Simulation summary

Q: What does transition-state theory on r2SCAN+rVV10 give for one H2O molecule in Y2Si2O7 glass (at the bottleneck of one simulation cell, centered 1.05 Å from the nearest atom of the unperturbed glass, shortest guest–host contact H···O 1.55 Å) (remark: not checked against measurements; a learned potential made the glass; bonds of the glass change; for the intact gas, which may also react with the glass; what the saddle joins is unconfirmed; the barrier is only a lower bound for its path; a lower path may be missing; uncertain by an order of magnitude or more; a real film may be far more permeable)?
A: The log₁₀[P/(mol m⁻¹ s⁻¹ Pa⁻¹)] (that cell, dilute gas, 200 °C) is -30.1, the log₁₀[P/(mol m⁻¹ s⁻¹ Pa⁻¹)] (that cell, dilute gas, 400 °C) is -26.0 and the log₁₀[P/(mol m⁻¹ s⁻¹ Pa⁻¹)] (that cell, dilute gas, 900 °C) is -21.8.

Task: estimate the transition-state theory on r2SCAN+rVV10 result for one N2 molecule in Al3O3N glass (at one cell's bottleneck, in a ring of 5 Al, 2 N and 3 O atoms, centred 2.01 Å from the nearest atom of the undisturbed glass, closest contact N to O 2.15 Å) (remark: not checked against measurements; a learned potential made the glass; bonds of the glass change; for the intact gas, which may also react with the glass; the gas is partly an ion, which semilocal DFT favours; a lower path may be missing; uncertain by an order of magnitude or more; a real film may be far more permeable).
Answer: log₁₀[P/(mol m⁻¹ s⁻¹ Pa⁻¹)] (that cell, dilute gas, 25 °C) -108.5, log₁₀[P/(mol m⁻¹ s⁻¹ Pa⁻¹)] (that cell, dilute gas, 200 °C) -74.3 and log₁₀[P/(mol m⁻¹ s⁻¹ Pa⁻¹)] (that cell, dilute gas, 400 °C) -57.0